We ran rev-vdW-DF2//r2SCAN+rVV10 on the reaction C2H2(g) → C2H2* (addition to dangling bonds; one C atom bonds to each site) at the two atoms of one dimer (bare Si and bare Si) on Si(001)-(2×1) with all other surface sites capped by H (2.36 nm² surface cell) (remark: not checked against measurements) and found that its energy of adsorption before reaction, with negative values for bound states is -0.46 eV and its reaction energy relative to the separated reactants is -2.88 eV.